formula; symmetry; case; theory; remark; surface energy σ [J/m^2]
Sr2CrWO6(101) surface; I4/m; -; DFT-r2SCAN; -; 1.3
Lu6Sc5SiO17N(001) surface; Cm; -; DFT-r2SCAN; -; 1.2
Pt3AuPb4(11-21) surface; P-3m1; -; DFT-r2SCAN; -; 0.8
TiNi2Pt10Zn3(101) surface; P4/mmm; -; DFT-r2SCAN; -; 1.8
ScHf8TiN12; P-1; (010) surface; DFT-r2SCAN; -; 2.0
Ni10Pt9H2(0001) surface; R-3m; -; DFT-r2SCAN; -; 1.1
ScNi4As2; P42/mnm; (211) surface, no spin; DFT-r2SCAN; -; 1.5
La2Hf2O5S2; I4/mmm; (001) surface; DFT-r2SCAN; -; 0.4
CsGa3Zr3Te3(001) surface; Immm; terminated at a different atomic plane; r2SCAN+rVV10; -; 0.5
K2Zn3Te4(123) surface; Ibam; -; r2SCAN+rVV10; -; 0.3
Sr2HfSi8O20(101) surface; I422; -; DFT-r2SCAN; may be polar; 1.9
Cu2Au5(101) surface; C2/c; -; DFT-r2SCAN; -; 1.0